Simulation summary

Compound; Symmetry; System; Functional; Remark; Result; measured
cubic VMn2Ga; Fm-3m; (110) face, 6.1 Å film; PET-OMat-S (machine-learned potential); -; E_surf 2.02 J/m²; -
orthorhombic Ba5Au2Ga; Fmmm; Li-for-Au substitution, 1 in 8; PET-OMat-S (machine-learned potential); -; substitutional energy 1.63 eV; -
Rh2AgSn4; R-3m; (10-11) surface, 3.6 Å film; r2SCAN+D3(BJ); -; E_surf 1.07 J/m²; -
Tl2Cr2PbO8; R-3m; neutral O vacancy (site 1 of 2), 26-atom cell; PBEsol; -; "total spin moment per cell 2 Bohr magnetons; maximum site-projected spin moment 1.398 Bohr magnetons"; -
orthorhombic MnCoAl12; Amm2; -; r2SCAN; -; density of electronic states g(E) within roughly 0.4 eV on either side of the Fermi level 0.319 states/eV per atom; -
wurtz-kesterite Li2CoSnS4; -; neutral Sn vacancy defect, 32-atom cell; EV93; -; "theoretical largest gap near EF 0.349 eV; theoretical occupied-unoccupied gap 0.349 eV"; undoped Li2CoSnS4 (monoclinic, Pc): band gap = 2.42 eV
monoclinic wolframite-type CuWO4; -; (001) face, 10.0 Å film; HSE06; not the ground state; electron affinity 5.70 eV; -
Zr4PtCu; P4/mmm; neutral Pt-on-Zr antisite (14-fold site), 24-atom cell; PBEsol; -; density of electronic states g(E) within roughly 0.4 eV on either side of the Fermi level 0.864 states/eV per atom; -
orthorhombic Mo2Ru3Co3; Amm2; neutral Mo antisite on the Co site (site 2 of 2), 32-atom cell; HSE06; -; density of electronic states g(E) within roughly 0.4 eV on either side of the Fermi level 0.527 states/eV per atom; -
triclinic MgCd2Hg4Te7; P1; Ag-for-Hg substitution (site 2 of 4), 1 in 8; MACE-MPA-0 (machine-learned potential); -; substitutional energy 0.07 eV; -
orthorhombic SbAsTe3; Pnma; nanosheet, 1 layer; rVV10; -; IP 5.07 eV; -
Sb2STe2; R-3m; sheet, 1 layer; rVV10; -; cleavage energy Ecl 0.42 J/m²; -
hexagonal InGa4Bi; P6/mmm; (11-20) face, 4.7 Å film; PBEsol+D3; doubtful; density of electronic states g(E) within roughly 0.2 eV on either side of the Fermi level 0.429 states/eV per atom; -
hexagonal Hf6GaBi2; P-62m; (10-10) face, 19.7 Å film; r2SCAN; -; "mean distance to the closest neighbouring atom 2.823 angstrom; separation of the film's two opposite outermost atomic planes 17.91 angstrom; min. internuclear distance 2.663 angstrom"; -
Rb2YScSe4; P2/m; Hf substituting for Sc, 1 in 4; r2SCAN; -; "lattice parameter along the a axis 7.122 angstrom; length of lattice vector b 4.106 angstrom; c 8.281 angstrom; ⟨d⟩ from the doped site to its 6 NNs 2.730 angstrom; relative change in mean atomic volume -0.594 %"; -
Rh2Co3; R-3m; (11-20) surface, 10.3 Å film; optPBE-vdW; doubtful: it includes the strain energy of another functional's geometry; E_surf 2.28 J/m²; -
tetragonal ScRhCoSi2; I-4m2; neutral Si antisite on the Co site, 25-atom cell, from the pure elements; MS-B86bl; doubtful: it includes the strain energy of another functional's geometry; defect formation enthalpy ΔHf 1.63 eV; -
tetragonal ordered Sr0.8Ca0.2O; I4/m; Cu-for-Ca substitution, 1 in 4; PBEsol; -; "total spin moment per cell 1 Bohr magnetons; maximum site-projected spin moment 0.535 Bohr magnetons"; -
4Hb-TaSe2; P63/mmc; Y-for-Ta substitution (site 2 of 2), 1 in 12; LDA; doubtful: it includes the strain energy of another functional's geometry; substitutional energy -0.45 eV; -
tetragonal Ti2Ag5; I4/mmm; (110) face, 10.2 Å film; BEEF-vdW; doubtful: it includes the strain energy of another functional's geometry; E_surf 1.26 J/m²; -
trigonal Ti6N; P-31m; C-for-N substitution, 1 in 4; LDA; -; density of electronic states g(E) within roughly 0.4 eV on either side of the Fermi level 1.028 states/eV per atom; -
monoclinic RhNbSe2Te2; Pm; -; HSE06+D3(BJ); -; theoretical band-gap energy 0.00 eV; -
monoclinic Bi4Te4SeS; P2/m; -; r2SCAN+rVV10; -; enthalpy of mixing ΔH_mix from the R-3m end members Bi2Te2Se and Bi2Te2S 2.326 meV/atom; -
orthorhombic Lu2S2Te; Immm; (010) face, 7.8 Å film; HSE06; -; theoretical band-gap energy 2.78 eV; -
orthorhombic LaMn2SiN; Cmcm; -; PBEsol; "not the ground state; without LO-TO splitting"; highest-frequency Γ mode without LO–TO splitting 610 cm⁻¹; -
cubic Ba2MgH6; Fm-3m; Sb-for-Mg substitution, 1 in 8; HSE06; doubtful: it includes the strain energy of another functional's geometry; substitutional energy 4.81 eV; -
NiAu2CuSn2; Immm; (001) surface, 12.7 Å film; r2SCAN; -; E_surf 0.79 J/m²; -
tetragonal Mg12RhIn3; P4/mmm; Tl-for-In substitution (site 2 of 2), 1 in 6; HSE06; -; density of electronic states g(E) within roughly 0.4 eV on either side of the Fermi level 0.376 states/eV per atom; -
tetragonal LaRhGa; P4/nmm; (100) face, 8.6 Å film; WC; -; density of electronic states g(E) within roughly 0.2 eV on either side of the Fermi level 0.724 states/eV per atom; -
hexagonal Ti2Co3Si; P63/mmc; (10-10) face, 4.1 Å film; HSE06; -; density of electronic states g(E) within roughly 0.2 eV on either side of the Fermi level 0.522 states/eV per atom; -
orthorhombic In2Ga3As3Sb2; Imm2; (100) face, 6.3 Å film; r2SCAN; -; IP 4.96 eV; -
tetragonal MgCd6ZnSe8; P-42m; Sb-for-Se substitution (next to 3 Cd and 1 Mg), 1 in 16; rev-vdW-DF2; doubtful; "total spin moment per cell 0.335 Bohr magnetons; maximum site-projected spin moment 0.078 Bohr magnetons"; -